DFT (r2SCAN) predicts that NiAs-type ScTe [P6_3/mmc, #194] (-2% biaxial strain in the (11-20) plane) (remark: without LO-TO splitting) has an ω_max(Γ) of 226 cm^-1.
hybrid DFT (HSE06) gives CuAlSnTe4 (copper aluminum tin telluride) [I-4, #82] (remark: without LO-TO splitting) an ω_max(Γ) of 306 cm^-1.
DFT (LDA) predicts that CuAu-ordered CuAlSe2 (remark: without LO-TO splitting) has an ω_max(Γ) of 380 cm^-1.
DFT (r2SCAN) gives YCu2Ga2 intermetallic [I4/mmm, #139] (remark: without LO-TO splitting) an ω_max(Γ) of 242 cm^-1.
DFT (PBEsol) gives YCoF6 (yttrium cobalt fluoride) [R-3, #148] (on the lattice of InCoF6) (remark: without LO-TO splitting) an ω_max(Γ) of 588 cm^-1.
DFT (r2SCAN) predicts that PtAu4 [I4/m] (remark: without LO-TO splitting) has an ω_max(Γ) of 137 cm^-1.
DFT (PBEsol) gives RhAl3 intermetallic [Pmmn, #59] (remark: without LO-TO splitting) an ω_max(Γ) of 441 cm^-1.
r2SCAN+rVV10 gives MnAsS4 [C2/m, #12] (remark: without LO-TO splitting) an ω_max(Γ) of 382 cm^-1.
DFT (PBEsol) gives Y3ScO6 (yttrium scandium oxide) [R-3, #148] (remark: without LO-TO splitting) an ω_max(Γ) of 628 cm^-1.
r2SCAN+rVV10 predicts that Sn2As2Te5 [P-3m1] (remark: without LO-TO splitting) has an ω_max(Γ) of 181 cm^-1.
PET-OMat-S (machine-learned potential) predicts that Zr2Sn [P63/mmc] (remark: without LO-TO splitting) has an ω_max(Γ) of 212 cm^-1.
hybrid DFT (HSE06) gives Sr2MgS3 (strontium magnesium sulfide) [P-3m1, #164] (remark: without LO-TO splitting) an ω_max(Γ) of 317 cm^-1.
DFT (r2SCAN) predicts that ZnSeF [C2] (+0.8% biaxial strain in the (001) plane) (remark: without LO-TO splitting) has an ω_max(Γ) of 503 cm^-1.
DFT (LDA) predicts that Zr3S3Se2Te [P3m1, #156] (remark: without LO-TO splitting) has an ω_max(Γ) of 335 cm^-1.
rVV10 predicts that Al2C (aluminum carbide) [P-3m1, #164] (remark: without LO-TO splitting) has an ω_max(Γ) of 562 cm^-1.
optPBE-vdW predicts that Nb3Cr intermetallic [P4/mmm, #123] (remark: without LO-TO splitting) has an ω_max(Γ) of 262 cm^-1.